We ran r2SCAN+D4+SOC on the (110) cubic BaSiF6 surface (No. 225) (12.1 Å thick film) and found that its surface energy σ is 0.5 J m-2.

We ran HSE06 hybrid DFT on the (101) tetragonal Sr2YCu3O6 surface (No. 123) (10.7 Å thick film) (remark: doubtful) and found that its DOS near EF (about ±0.2 eV) is 0.141 states/eV per atom.

We ran r2SCAN meta-GGA on Pd replacing Au in tetragonal AuCu2Zn (No. 139) (1 of 8 replaced) and found that its DOS near EF (about ±0.4 eV) is 0.281 states/eV per atom.

We ran DFT (PBEsol) on MgPtPdAl (F-43m) and found that its formation enthalpy is -0.9 eV atom⁻¹.

When Au substituting for Cu in Co9AgCu2 (C2/m) (1 in 8) is calculated with DFT (PBEsol), the substitution energy E_sub is 0.2 eV.

We ran DFT (PBEsol) on the (010) monoclinic Zn3SSe2 surface (No. 9) (17.6 Å thick film) and found that its E_vac − E_VBM is 5.7 eV.

When VIr2 (I41/amd) is calculated with PET-OMat-S (machine-learned potential), the G_VRH is 147.6 GPa, the Young's modulus E in the Hill approximation is 378.6 GPa, the elastic modulus C11 is 450.4 GPa, the elastic modulus C12 is 224.0 GPa, the elastic modulus C13 is 203.4 GPa and the elastic modulus C33 is 452.9 GPa.

We ran vdW-DF-C09 on a neutral Ni interstitial in Y3NiAl3 (P-1) (28-atom cell) and found that its DOS near EF (about ±0.4 eV) is 0.860 states/eV per atom.

When the (010) surface of RuCoNi (Pmm2) (8.9 Å film) is calculated with vdW-DF-cx, the DOS near EF (about ±0.2 eV) is 1.498 states/eV per atom, the near-EF spin polarization is -29.25 % and the maximum atom-resolved spin moment is 1.598 μB.

When a neutral N vacancy in trigonal Zr2N2Te (No. 164) (30-atom simulation cell, with respect to the elemental phases) is calculated with DFT-LDA (remark: doubtful: it includes the strain energy of another functional's geometry), the ΔEf is 3.6 eV.

We ran HSE06 hybrid DFT on Rb2ZrCl2I4 (C2/m) and found that its theoretical widest DOS gap near the Fermi level EF is 2.933 eV and its theoretical electronic gap between occupied and empty levels is 2.933 eV.

We ran HSE06 hybrid DFT on the (110) monoclinic VNbO4 surface (No. 12) (11.0 Å thick film) and found that its surface energy σ is 0.8 J m-2.

We ran rVV10 on hexagonal HfNb2AlC2 (No. 194) (remark: doubtful: it includes the strain energy of another functional's geometry) and found that its formation enthalpy is -0.7 eV atom⁻¹.

When orthorhombic ordered Mg0.5Zn0.5S (No. 33) is calculated with HSE06 hybrid DFT, the theoretical widest DOS gap near the Fermi level EF is 4.086 eV and the theoretical electronic gap between occupied and empty levels is 4.086 eV.

When V3S4 (P63/m) is calculated with HSE03, the DOS near EF (about ±0.4 eV) is 0.310 states/eV per atom.

We ran rev-vdW-DF2 on monoclinic ordered ScSbS1.5Te1.5 (No. 6) and found that its formation enthalpy is -0.9 eV atom⁻¹.